Simulation summary

r2SCAN+rVV10 predicts that triclinic C₄H₁₆Cl₂CuN₄O₈ in P1̄, No. 2 has a m_e* at 2° from [011̄] of 11 m0.
r2SCAN+rVV10 predicts that orthorhombic F₂GeO in Pnna, No. 52 has a compression modulus of 9 GPa.
r2SCAN+rVV10 predicts that CsLaCl4 in Pnma has an E_f of -2.71 eV/atom.
r2SCAN+rVV10 predicts that monoclinic BrHIRb₃ in C2/m, No. 12 has an energy separation ΔE to the next valence band of 0.13 eV.
r2SCAN gives orthorhombic BaNd₂O₁₀Ti₃ in Cmcm, No. 63 an elastic stiffness C44 of 74.6 GPa, an elastic stiffness C55 of 97.7 GPa and an elastic stiffness C66 of 48.9 GPa.
r2SCAN gives trigonal AgBa₆Rh₂ in P3̄1m, No. 162 a magnetic moment per atom of 0.04 μB/atom.
r2SCAN+rVV10 predicts that YbAl2Cl8 in I41/acd has an ytterbium 5d occupation number per atom of 0.8, an Yb 5d-band center vs. VBM (occupied states) of -6.37 eV, an ytterbium 4f occupation number per atom of 14, an Yb 4f-band center vs. VBM (occupied states) of -0.02 eV, an aluminum 3p occupation number per atom of 0.8 and an Al 3p-band center vs. VBM (occupied states) of -7.03 eV.
r2SCAN predicts that triclinic Al₂As₂O₉Rb₂ in P1̄, No. 2 has a rubidium 4p occupation number per atom of 6.0, a Rb 4p-band center vs. VBM (occupied states) of -8.23 eV, an aluminum 3p occupation number per atom of 0.7, an Al 3p-band center vs. VBM (occupied states) of -3.36 eV, an arsenic 4s occupation number per atom of 0.5 and an As 4s-band center vs. VBM (occupied states) of -8.34 eV.
r2SCAN+U gives tetragonal BaNiO₄Y in I4mm, No. 107 a reflectivity at 450 nm of 11 %, a reflectivity at 550 nm of 13 %, a reflectivity at 633 nm of 10 % and a reflectivity at 650 nm of 11 %.
r2SCAN gives hexagonal Fe₃NiZr₂ in P6₃/mmc, No. 194 a distance between nearest iron atoms of 2.44 Å, a d_NN(Fe–Ni) of 2.52 Å and a d_NN(Zr–Ni) of 2.90 Å.
r2SCAN+rVV10 predicts that tin-119 Mössbauer spectra of orthorhombic BiSnTe₂ in Cmcm, No. 63 has a Sn IS vs. CaSnO₃ or SnO₂ of 3.38 mm/s, a nuclear quadrupole splitting of Sn of 0.58 mm/s, a V_zz(Sn) of -6.95 ×10²¹ V/m² and an EFG asymmetry parameter η at the Sn site of 0.02.
r2SCAN gives Ta3NbS6 in P6322 a computed bandgap of 0.19 eV.
r2SCAN+U gives monoclinic I₆NaU in C2, No. 5 a V_zz(Na) of -0.35 ×10²¹ V/m², an EFG asymmetry parameter η at the Na site of 0.04, a magnitude of e²qQ/h at the Na site of 0.891 MHz and a maximum sodium nuclear quadrupole resonance (NQR) frequency of 0.446 MHz.
r2SCAN gives Ba4Zn in I4/mmm a ⟨q_Bader⟩(Ba) of 0.36 e and a ⟨q_Bader⟩(Zn) of -1.45 e.
r2SCAN+rVV10 predicts that monoclinic CoPtS₄ in P2/m, No. 10 has an ε_1 at 633 nm of 11 and an imaginary part of the dielectric constant at a wavelength of 633 nm of 13.
r2SCAN+U+rVV10 predicts that triclinic F₁₂MnSb₂ in P1̄, No. 2 has a V_zz(Mn) of -0.47 ×10²¹ V/m², an EFG asymmetry parameter η at the Mn site of 0.17, a magnitude of e²qQ/h at the Mn site of 3.77 MHz, a maximum manganese nuclear quadrupole resonance (NQR) frequency of 1.13 MHz, a V_zz(Sb) of 5.67 ×10²¹ V/m² and an EFG asymmetry parameter η at the Sb site of 0.24.
r2SCAN+U predicts that trigonal Cr₂NiO₈Pb in P3̄m1, No. 164 has a magnetic moment per atom of 0.17 μB/atom.
r2SCAN predicts that tetragonal Ge₂NiSc₂ in P4/mbm, No. 127 has a reflectivity at 450 nm of 47 %, a reflectivity at 550 nm of 48 %, a reflectivity at 633 nm of 49 % and a reflectivity at 650 nm of 49 %.
r2SCAN gives monoclinic CsO₄SrV in P2₁/m, No. 11 a d_NN(V–O) of 1.70 Å, a d_NN(Sr–O) of 2.49 Å and a d_NN(Cs–O) of 3.09 Å.
r2SCAN+rVV10 predicts that tetragonal AuBa₂NPt in P4/mmm, No. 123 has a V_zz(Ba) of -21.2 ×10²¹ V/m², an EFG asymmetry parameter η at the Ba site of 0.14, a magnitude of e²qQ/h at the Ba site of 121 MHz, a maximum barium nuclear quadrupole resonance (NQR) frequency of 60.7 MHz, a V_zz(N) of -0.45 ×10²¹ V/m² and an EFG asymmetry parameter η at the N site of 0.00.
r2SCAN gives Ba8In8O19 in Cm an oxygen 2p occupation number per atom of 5.1 and an O 2p-band center vs. VBM (occupied states) of -1.88 eV.
r2SCAN predicts that rhombohedral AlCr₃Ta₂ in R3̄m, No. 166 has an E_f of -0.07 eV/atom.
r2SCAN predicts that KTlSc2S4 in P-6m2 has an electron DOS mass m_de of 2.1 m0, an effective density of states in the conduction band at 300 K of 7.5e+19 cm^-3, an energy separation to the next conduction band of 0.01 eV, a valence-band hole effective mass of 0.82 m0, a hole density-of-states effective mass of 1.8 m0 and a valence band effective density of states N_v at 300 K of 6.2e+19 cm^-3.
GW (G0W0 from r2SCAN) predicts that Sr2GeO4 in P21/c has a computed E_g^dir of 6.50 eV, a Z(VBM) of 0.78, a spectral weight of the quasiparticle peak at the CBM of 0.85, a computed E_g^SOC of 6.50 eV and a computed smallest same-k valence-to-conduction gap with SOC of 6.50 eV.